When an O atom (neighbours Zn at 1.90 Å (which has 4 O), Zn at 1.96 Å (4 O), In at 2.15 Å (5 O), In at 2.51 Å (6 O); 2.7 Å from the defect) at an O vacancy holding one H (charge +1; as H on metal; the missing O was bonded to 3 In and 1 Zn; nearest metals In at 1.9 Å, In at 2.5 Å, Zn at 2.6 Å, In at 2.7 Å and In at 3.3 Å) in a-InGaZnO (In:Ga:Zn = 2:1:1) is calculated with HSE06 on r²SCAN geometries (remark: such values missed their lab check; a learned potential made the glass; includes a lasting rearrangement of the glass), the NQCC C_Q for ¹⁷O is -1.30 MHz and the electric field gradient asymmetry parameter is 0.10.

We ran HSE06 ΔSCF on r²SCAN+rVV10 geometries on a C atom (bonded to 2 O and C) of intact adsorbed acetic acid on amorphous InGaZnO4 with 6.9 OH per nm² (coverage 0.86 per nm²) (remark: its lab check passed, but had no case like this; one small patch, and a learned potential made the glass; the surface is metastable, as it has a lower form; less sure, as electrons probably drifted into a level that the hole pulls down) and found that its C 1s core-electron binding energy (CEBE) from the adsorbate-free substrate's vacuum level on a scale anchored to one measured line is 294.53 eV.

When an antiparallel bilayer of GaSe-type AlS on H-MoTe2 in AbA AccA stacking (sites lettered from the bottom, anions in capitals, strained to a common lattice) is calculated with r²SCAN+rVV10 (remark: not checked against measurements), the energy relative to AbA BaaB stacking is 64.99 meV per unit cell, the vertical distance between the nearest atomic planes of adjacent layers is 4.039 Å and the electrostatic potential difference (vacuum above minus vacuum below) is 33.8 mV.

When the V_{Hf} defect in Hf2Si (space group I4/mcm) is calculated with PBEsol + defect scattering theory (remark: not checked against measurements), the Δρ_0,avg/c in the dilute limit is 92.6 μΩ cm per at.%.

We ran optB88-vdW//rev-vdW-DF2 on SiCl2CH3(ads) → SiClCH3(ads) + Cl(ads) on the Cu(111) surface (remark: the same calculation in rev-vdW-DF2 missed its lab check) and found that its energy barrier for the surface reaction from the adsorbed initial state is 0.29 eV.

When an S atom (in C2H5S; bonded to C, and to 2 Zr of the surface) of the adsorbed product of the step OH* + EtSH → SEt* + H2O on hydroxylated monoclinic ZrO2(-111) surface (4.5 bridging OH/nm²) (coverage 0.75 per nm²) is calculated with PBEsol ΔSCF on r²SCAN+rVV10 geometries (remark: not checked against measurements; the product may have lower forms), the S 2p3/2 binding energy minus that of S attached to H and C in gaseous CH3CH2SH is -3.06 eV.

We ran optB88-vdW//rev-vdW-DF2 on the CHCCHC adsorbate on Ru(0001) (remark: the same calculation in rev-vdW-DF2 missed its lab check) and found that its formation energy ΔE_f with respect to gaseous CH4 and H2 is 3.87 eV.

When a-In-Ga-Zn-O (In:Ga:Zn = 1:4:1) containing an H_i defect (174-atom sample no. 1) is calculated with HSE06 + transition-state theory with r²SCAN prefactors (remark: a learned potential made the glass; the activation energy is too high, to judge by measurements), the log₁₀ D_q (cm² s⁻¹), q = +1, at 100 °C is -17.5, the log₁₀ D_q (cm² s⁻¹), q = +1, at 200 °C is -14.1, the log₁₀ D_q (cm² s⁻¹), q = +1, at 300 °C is -11.9 and the log₁₀ D_q (cm² s⁻¹), q = +1, at 400 °C is -10.5.